Relaxed structures from a DFT study of Ge on Al's site at the Al core of the 90° Shockley partial in AlSb (F-43m)

They can include metastable forms and reference structures, such as a clean host or a free molecule. Learned potentials proposed many of the starting structures, and made any amorphous part.

The defect in the dipole's cell (Al287GeSb288, net moment 1 μB), relaxed in r2SCAN:
576
Lattice="21.3824 -21.4636 0.0156 23.9224 21.4636 -0.0279 0 0 17.4789" pbc="T T T"
Sb 22.241 -18.341 0.025
Al 24.731 -17.43 0.035
Sb 24.628 -14.757 0.016
Sb 17.066 -14.75 0.023
Al 19.592 -13.852 0.024
Al 27.117 -13.83 0.007
Sb 11.959 -11.181 0.031
Sb 19.56 -11.171 0.016
Al 22.086 -10.279 0.012
Sb 22.123 -7.6 0.009
Al 32.108 -6.787 0.014
Al 9.37 -6.673 0.024
Al 17.094 -6.692 0.003
Al 24.648 -6.703 0.002
Sb 32.145 -4.129 0.004
Sb 39.448 -4.09 0.014
Sb 9.276 -3.987 0.028
Sb 24.778 -4.023 -0.002
Al 4.175 -3.123 0.027
Al 19.793 -3.125 -0.002
Sb 41.61 -0.463 -0.012
Al 39.067 0.404 0.007
Al 1.25 0.454 0.029
Sb 8.305 3.132 0.009
Sb 23.029 3.125 -0.006
Sb 38.58 3.075 0.027
Sb 15.635 3.259 -0.009
Al 25.569 4.035 -0.007
Al 41.096 4.03 0.01
Al 18.129 4.086 -0.002
Sb 33.329 6.643 0.033
Sb 18.203 6.739 0.003
Sb 25.69 6.712 -0.002
Al 20.705 7.622 -0.003
Al 28.228 7.596 0.005
Al 35.874 7.569 0.015
Sb 20.725 10.289 0.004
Sb 28.267 10.279 0.004
Al 15.719 11.131 0.022
Al 23.23 11.19 -0.003
Al 30.8 11.171 0.018
Sb 23.188 13.866 -0.003
Sb 30.772 13.859 0.005
Al 18.169 14.711 0.001
Al 25.699 14.76 -0.004
Sb 25.585 17.437 -0.01
Al 20.528 18.326 -0.002
Sb 3.815 -0.451 0.09
Al 8.657 0.454 0.079
Al 33.311 3.934 0.077
Sb 15.686 13.788 0.063
Al 34.642 -3.285 0.16
Al 15.102 0.67 0.309
Sb 35.047 -0.699 0.541
Al 12.736 0.671 1.385
Sb 13.322 -3.89 2.019
Al 13.26 -6.599 2.119
Sb 37.783 -0.556 2.12
Sb 31.306 -0.506 2.131
Al 26.471 0.461 2.103
Sb 11.943 3.173 2.057
Al 14.389 4.156 2.147
Al 9.476 7.638 2.123
Sb 18.484 -18.328 2.21
Al 20.991 -17.424 2.213
Sb 20.871 -14.749 2.203
Sb 28.366 -14.721 2.177
Al 15.752 -13.893 2.209
Al 23.381 -13.854 2.201
Sb 15.749 -11.187 2.197
Sb 23.341 -11.18 2.192
Sb 30.83 -11.177 2.164
Al 33.351 -10.354 2.179
Al 18.288 -10.28 2.202
Al 25.85 -10.282 2.19
Al 10.694 -10.235 2.217
Sb 33.34 -7.71 2.179
Sb 18.331 -7.59 2.204
Sb 25.876 -7.61 2.185
Sb 10.707 -7.518 2.206
Al 20.874 -6.702 2.195
Al 28.387 -6.726 2.177
Sb 28.483 -4.051 2.175
Sb 5.493 -3.999 2.218
Sb 21.009 -4.021 2.198
Al 30.994 -3.182 2.184
Al 38.246 -3.172 2.21
Al 15.97 -3.067 2.158
Al 23.555 -3.114 2.181
Sb 16.547 -0.447 2.249
Sb 23.907 -0.447 2.163
Al 19.042 0.448 2.212
Al 42.811 0.467 2.171
Sb 4.601 3.116 2.195
Sb 19.297 3.121 2.183
Sb 26.838 3.126 2.166
Al 37.195 3.874 2.213
Al 21.808 4.031 2.182
Al 29.421 3.991 2.174
Al 7.055 4.085 2.165
Sb 37.135 6.602 2.193
Sb 21.927 6.705 2.182
Sb 29.508 6.683 2.182
Sb 14.455 6.795 2.182
Al 16.968 7.616 2.188
Al 24.442 7.615 2.183
Al 32.065 7.556 2.227
Sb 16.975 10.27 2.201
Sb 24.483 10.293 2.184
Sb 32.092 10.268 2.202
Al 19.47 11.173 2.187
Al 27.004 11.191 2.187
Sb 19.426 13.84 2.188
Sb 26.978 13.874 2.185
Al 21.919 14.748 2.183
Al 29.502 14.78 2.192
Sb 21.801 17.419 2.175
Al 24.289 18.329 2.174
Sb 23.957 21.003 2.177
Al 35.827 -6.821 2.281
Al 8.016 -3.049 2.256
Al 5.107 0.464 2.265
Sb 34.545 3.011 2.302
Sb 35.799 -4.174 2.366
Sb 7.706 -0.373 2.421
Al 33.787 0.421 2.562
Sb 12.766 -0.405 3.917
Sb 14.504 -7.519 4.341
Sb 32.095 -4.254 4.346
Al 12.161 -3.001 4.263
Sb 27.576 -0.458 4.334
Al 39.053 0.446 4.253
Al 30.083 0.453 4.263
Sb 15.556 3.114 4.308
Al 10.738 4.123 4.268
Sb 10.726 6.777 4.291
Sb 22.252 -18.336 4.397
Al 24.747 -17.43 4.397
Sb 17.075 -14.752 4.387
Sb 24.629 -14.76 4.384
Al 19.6 -13.856 4.387
Al 27.126 -13.862 4.377
Sb 11.958 -11.186 4.395
Sb 19.567 -11.177 4.38
Sb 27.078 -11.198 4.372
Al 22.091 -10.284 4.377
Al 29.581 -10.323 4.353
Al 14.485 -10.231 4.369
Sb 29.575 -7.671 4.36
Sb 22.128 -7.608 4.373
Al 32.096 -6.886 4.361
Al 17.069 -6.658 4.385
Al 24.649 -6.707 4.37
Al 9.45 -6.546 4.397
Sb 39.484 -4.079 4.389
Sb 17.166 -3.969 4.392
Sb 24.772 -4.031 4.364
Sb 9.482 -3.811 4.404
Al 4.146 -3.135 4.392
Al 19.758 -3.105 4.378
Al 27.294 -3.13 4.357
Sb 3.79 -0.462 4.389
Sb 41.614 -0.453 4.355
Sb 20.147 -0.444 4.448
Al 15.268 0.43 4.402
Al 1.262 0.461 4.373
Al 22.705 0.458 4.383
Sb 23.043 3.126 4.363
Sb 30.667 3.087 4.386
Sb 38.587 3.103 4.383
Sb 8.245 3.254 4.368
Al 18.059 4.013 4.36
Al 25.582 4.034 4.353
Al 41.11 4.032 4.363
Sb 33.326 6.627 4.436
Sb 18.172 6.686 4.37
Sb 25.704 6.716 4.361
Al 13.22 7.649 4.362
Al 20.678 7.59 4.365
Al 28.242 7.612 4.361
Al 35.873 7.561 4.378
Sb 13.213 10.294 4.367
Sb 20.711 10.262 4.366
Sb 28.292 10.304 4.366
Al 15.73 11.127 4.391
Al 23.216 11.174 4.369
Al 30.828 11.219 4.377
Sb 15.712 13.775 4.424
Sb 23.177 13.849 4.367
Sb 30.838 13.927 4.369
Al 18.185 14.719 4.38
Al 25.685 14.747 4.367
Sb 25.564 17.421 4.361
Al 20.56 18.338 4.364
Al 33.301 3.913 4.486
Al 34.526 -3.304 4.552
Al 8.823 0.665 4.715
Sb 34.048 -0.68 5.068
Al 11.19 0.658 5.772
Sb 31.385 -0.665 6.293
Sb 11.92 3.168 6.429
Sb 30.835 -11.177 6.536
Al 28.378 -6.756 6.548
Al 13.256 -6.599 6.547
Sb 28.451 -4.092 6.546
Sb 21.019 -4.027 6.549
Sb 13.313 -3.889 6.535
Al 30.967 -3.291 6.518
Al 23.562 -3.119 6.549
Sb 37.963 -0.494 6.472
Al 26.439 0.482 6.535
Al 42.852 0.471 6.526
Sb 19.272 3.112 6.549
Sb 26.818 3.143 6.548
Al 14.413 4.044 6.505
Al 21.797 4.017 6.543
Al 29.384 4.03 6.542
Sb 14.442 6.71 6.527
Sb 21.921 6.697 6.549
Al 9.485 7.63 6.49
Al 24.44 7.601 6.546
Sb 26.968 13.855 6.55
Al 29.49 14.755 6.548
Sb 21.815 17.422 6.549
Sb 18.473 -18.33 6.583
Al 20.986 -17.429 6.583
Sb 20.866 -14.753 6.576
Sb 28.368 -14.716 6.577
Al 23.379 -13.861 6.571
Al 15.797 -13.841 6.568
Sb 15.769 -11.151 6.551
Sb 23.335 -11.187 6.566
Al 18.307 -10.268 6.562
Al 25.845 -10.295 6.558
Al 33.345 -10.321 6.566
Al 10.694 -10.238 6.578
Sb 33.338 -7.673 6.572
Sb 18.345 -7.588 6.553
Sb 25.865 -7.625 6.557
Sb 10.706 -7.522 6.578
Al 35.846 -6.835 6.621
Al 20.885 -6.702 6.556
Sb 5.469 -4.032 6.566
Al 38.237 -3.176 6.56
Al 7.98 -3.069 6.571
Al 15.926 -3.036 6.598
Sb 23.917 -0.454 6.561
Al 4.898 0.455 6.619
Al 18.828 0.455 6.615
Sb 4.6 3.129 6.569
Al 37.292 4.013 6.581
Al 7.066 4.09 6.573
Sb 29.493 6.713 6.556
Sb 37.193 6.701 6.564
Al 16.947 7.588 6.554
Al 32.047 7.589 6.589
Sb 16.968 10.249 6.572
Sb 24.479 10.28 6.551
Sb 32.085 10.291 6.568
Al 19.469 11.147 6.553
Al 27.001 11.174 6.551
Sb 19.439 13.812 6.55
Al 21.925 14.747 6.555
Al 24.305 18.336 6.553
Sb 24.017 21.016 6.557
Sb 35.818 -4.185 6.68
Sb 7.384 -0.447 6.69
Sb 34.752 3.077 6.679
Sb 16.216 -0.364 6.76
Al 35.513 0.489 6.958
Sb 11.166 -0.436 8.283
Al 11.803 -3.036 8.626
Sb 27.752 -0.452 8.649
Al 39.158 0.44 8.633
Al 30.347 0.452 8.58
Al 10.759 4.119 8.62
Sb 27.096 -11.165 8.747
Al 14.496 -10.263 8.741
Al 22.088 -10.276 8.748
Al 29.605 -10.282 8.721
Sb 14.537 -7.567 8.71
Sb 22.125 -7.598 8.747
Sb 29.624 -7.616 8.733
Al 17.092 -6.691 8.742
Al 24.65 -6.701 8.741
Sb 32.197 -4.078 8.744
Sb 39.479 -4.122 8.726
Sb 17.223 -4.014 8.732
Sb 24.78 -4.021 8.736
Al 19.789 -3.124 8.738
Al 27.308 -3.113 8.723
Sb 20.151 -0.461 8.738
Sb 41.671 -0.466 8.713
Al 22.681 0.463 8.723
Sb 8.319 3.127 8.723
Sb 23.026 3.128 8.734
Sb 30.699 3.111 8.698
Sb 15.643 3.265 8.725
Al 25.566 4.038 8.733
Al 41.112 4.04 8.746
Al 18.135 4.088 8.736
Sb 18.206 6.742 8.74
Sb 25.688 6.715 8.738
Sb 10.72 6.766 8.671
Al 13.228 7.61 8.708
Al 20.707 7.624 8.737
Al 28.227 7.598 8.744
Al 35.872 7.576 8.746
Sb 13.218 10.258 8.717
Sb 20.727 10.29 8.743
Sb 28.266 10.282 8.744
Al 23.232 11.188 8.738
Sb 23.192 13.863 8.741
Sb 30.772 13.862 8.743
Al 18.187 14.682 8.731
Al 25.702 14.759 8.739
Sb 25.591 17.435 8.739
Al 20.551 18.316 8.733
Sb 22.249 -18.336 8.772
Al 24.74 -17.427 8.76
Sb 24.637 -14.752 8.758
Sb 17.069 -14.743 8.76
Al 19.597 -13.848 8.76
Al 27.129 -13.83 8.755
Sb 11.957 -11.175 8.767
Sb 19.561 -11.167 8.753
Al 32.137 -6.753 8.75
Al 9.371 -6.669 8.767
Sb 9.282 -3.984 8.771
Al 4.181 -3.122 8.767
Al 1.266 0.46 8.807
Al 8.7 0.452 8.815
Sb 38.591 3.086 8.764
Al 33.311 3.941 8.806
Sb 33.328 6.649 8.767
Al 15.723 11.127 8.758
Al 30.799 11.174 8.756
Sb 15.695 13.783 8.797
Al 34.722 -3.28 8.919
Sb 3.819 -0.452 8.864
Al 15.111 0.677 9.048
Sb 35.261 -0.669 9.417
Al 12.742 0.676 10.112
Sb 37.88 -0.659 10.698
Sb 13.328 -3.896 10.758
Sb 31.324 -0.5 10.836
Al 26.472 0.464 10.84
Sb 11.952 3.178 10.779
Sb 20.869 -14.744 10.943
Sb 28.376 -14.749 10.927
Al 15.752 -13.889 10.945
Al 23.379 -13.849 10.935
Sb 15.748 -11.184 10.934
Sb 23.342 -11.176 10.93
Sb 30.828 -11.18 10.903
Al 33.349 -10.36 10.915
Al 18.288 -10.28 10.94
Al 25.852 -10.278 10.928
Sb 33.336 -7.715 10.918
Sb 18.33 -7.59 10.942
Sb 25.881 -7.606 10.923
Sb 10.71 -7.522 10.944
Al 20.874 -6.702 10.932
Al 28.393 -6.721 10.913
Al 13.264 -6.603 10.862
Sb 21.008 -4.021 10.935
Sb 28.491 -4.045 10.907
Al 38.259 -3.301 10.932
Al 31.004 -3.177 10.921
Al 15.974 -3.072 10.899
Al 23.553 -3.112 10.917
Sb 23.907 -0.445 10.902
Al 42.79 0.474 10.923
Sb 4.596 3.127 10.938
Sb 19.296 3.121 10.925
Sb 26.837 3.128 10.904
Al 37.183 3.89 10.939
Al 7.063 4.048 10.876
Al 21.807 4.032 10.925
Al 29.42 3.992 10.912
Al 14.397 4.16 10.879
Sb 37.133 6.613 10.925
Sb 21.926 6.708 10.925
Sb 29.507 6.684 10.921
Sb 14.457 6.798 10.917
Al 9.476 7.635 10.852
Al 16.971 7.614 10.926
Al 24.443 7.616 10.925
Sb 16.976 10.267 10.94
Sb 24.485 10.295 10.927
Sb 32.091 10.271 10.939
Al 19.472 11.169 10.93
Al 27.008 11.195 10.928
Sb 19.427 13.835 10.934
Sb 26.984 13.879 10.928
Al 21.92 14.743 10.926
Al 29.511 14.787 10.932
Sb 21.798 17.416 10.923
Al 24.287 18.329 10.918
Sb 23.932 21.001 10.93
Sb 18.485 -18.322 10.952
Al 20.994 -17.417 10.952
Al 10.695 -10.238 10.956
Al 35.833 -6.863 11.024
Sb 5.504 -3.985 10.962
Al 8.041 -3.061 11.014
Sb 16.535 -0.45 10.999
Al 19.034 0.448 10.961
Al 5.091 0.484 11.036
Sb 34.533 3.035 11.042
Al 32.062 7.561 10.962
Sb 35.796 -4.215 11.133
Sb 7.721 -0.358 11.189
Al 33.784 0.447 11.319
Sb 12.739 -0.411 12.645
Al 12.171 -3.018 13.004
Sb 41.485 -0.461 13.045
Al 30.107 0.445 12.994
Al 38.891 0.445 13.027
Sb 15.552 3.115 13.045
Al 10.763 4.131 12.981
Sb 10.718 6.779 13.029
Sb 22.248 -18.332 13.137
Al 24.738 -17.415 13.134
Sb 17.063 -14.757 13.126
Sb 24.622 -14.75 13.123
Al 19.591 -13.86 13.126
Al 27.124 -13.867 13.113
Sb 11.96 -11.188 13.134
Sb 19.562 -11.18 13.119
Sb 27.077 -11.202 13.109
Al 22.087 -10.286 13.115
Al 29.579 -10.326 13.092
Al 14.487 -10.234 13.111
Sb 29.571 -7.675 13.099
Sb 22.127 -7.609 13.11
Sb 14.508 -7.522 13.083
Al 32.092 -6.894 13.102
Al 17.072 -6.661 13.126
Al 24.647 -6.705 13.105
Al 9.454 -6.567 13.139
Sb 32.085 -4.26 13.084
Sb 17.172 -3.972 13.132
Sb 24.773 -4.03 13.097
Sb 9.499 -3.829 13.148
Al 4.143 -3.136 13.134
Al 19.762 -3.106 13.118
Al 27.295 -3.128 13.089
Sb 3.759 -0.466 13.131
Sb 27.592 -0.456 13.063
Al 15.253 0.435 13.15
Al 1.23 0.464 13.12
Al 22.71 0.458 13.124
Sb 23.044 3.126 13.104
Sb 30.666 3.085 13.123
Sb 38.558 3.11 13.111
Sb 8.261 3.254 13.127
Al 18.059 4.013 13.102
Al 25.585 4.033 13.094
Al 41.098 4.026 13.099
Sb 18.169 6.686 13.111
Sb 25.706 6.716 13.102
Al 13.22 7.64 13.1
Al 20.677 7.591 13.109
Al 28.244 7.61 13.103
Al 35.873 7.56 13.12
Sb 13.207 10.285 13.106
Sb 20.709 10.263 13.112
Sb 28.293 10.303 13.107
Al 15.728 11.109 13.133
Al 23.215 11.174 13.112
Al 30.83 11.216 13.118
Sb 23.175 13.85 13.112
Sb 30.839 13.926 13.11
Al 18.178 14.704 13.129
Al 25.684 14.747 13.109
Sb 25.56 17.422 13.105
Al 20.536 18.334 13.1
Sb 39.466 -4.092 13.16
Sb 20.15 -0.445 13.189
Al 33.29 3.934 13.23
Sb 33.321 6.641 13.172
Sb 15.708 13.754 13.174
Al 34.512 -3.31 13.304
Ge 8.88 0.675 13.448
Sb 34.004 -0.686 13.773
Al 11.258 0.661 14.542
Sb 31.373 -0.68 15.044
Sb 11.895 3.186 15.17
Al 14.415 4.034 15.246
Al 9.482 7.624 15.235
Sb 18.455 -18.335 15.317
Al 20.972 -17.433 15.32
Sb 20.855 -14.757 15.315
Sb 28.366 -14.725 15.309
Al 23.367 -13.863 15.313
Al 15.794 -13.845 15.312
Sb 15.768 -11.155 15.292
Sb 23.328 -11.189 15.304
Sb 30.829 -11.185 15.276
Al 18.306 -10.271 15.303
Al 25.838 -10.296 15.292
Al 33.34 -10.332 15.306
Al 10.698 -10.247 15.32
Sb 33.326 -7.686 15.313
Sb 18.348 -7.591 15.294
Sb 25.857 -7.627 15.292
Sb 10.71 -7.531 15.32
Al 28.37 -6.761 15.286
Al 20.888 -6.704 15.295
Al 13.26 -6.606 15.289
Sb 28.435 -4.097 15.281
Sb 5.475 -4.021 15.306
Sb 21.023 -4.029 15.288
Sb 13.32 -3.894 15.277
Al 30.951 -3.308 15.26
Al 38.196 -3.168 15.323
Al 7.995 -3.075 15.294
Al 23.567 -3.12 15.287
Al 15.933 -3.038 15.339
Sb 23.931 -0.456 15.297
Sb 37.873 -0.49 15.27
Al 4.882 0.479 15.327
Al 26.456 0.477 15.272
Al 42.747 0.456 15.252
Sb 4.587 3.144 15.307
Sb 19.272 3.111 15.29
Sb 26.821 3.139 15.288
Al 21.797 4.017 15.284
Al 29.387 4.024 15.285
Al 37.275 4.009 15.333
Al 7.056 4.081 15.346
Sb 14.433 6.701 15.269
Sb 21.922 6.696 15.29
Sb 29.496 6.708 15.296
Sb 37.19 6.697 15.304
Al 16.942 7.58 15.297
Al 24.442 7.602 15.287
Al 32.048 7.588 15.335
Sb 16.963 10.242 15.318
Sb 24.481 10.281 15.292
Sb 32.086 10.289 15.31
Al 19.463 11.15 15.298
Al 27.005 11.177 15.292
Sb 19.427 13.817 15.305
Sb 26.973 13.86 15.289
Al 21.914 14.752 15.294
Al 29.497 14.759 15.29
Sb 21.794 17.429 15.29
Al 24.285 18.339 15.289
Sb 23.939 21.015 15.275
Al 35.832 -6.846 15.364
Sb 35.788 -4.201 15.429
Sb 7.391 -0.421 15.373
Al 18.831 0.454 15.355
Sb 34.731 3.093 15.41
Sb 16.214 -0.365 15.499
Al 35.394 0.489 15.686
Sb 11.128 -0.44 17.024
Al 30.358 0.443 17.34
Al 11.797 -3.047 17.359
Sb 27.758 -0.456 17.394
Sb 30.7 3.104 17.442
Al 10.745 4.117 17.386
Sb 10.716 6.765 17.417
Sb 27.083 -11.169 17.479
Al 14.497 -10.266 17.483
Al 29.592 -10.299 17.462
Sb 14.54 -7.57 17.452
Sb 29.599 -7.639 17.473
Sb 17.226 -4.015 17.474
Al 27.307 -3.116 17.466
Sb 20.162 -0.464 17.471
Al 22.691 0.459 17.458
Al 13.225 7.608 17.454
Sb 13.216 10.256 17.459
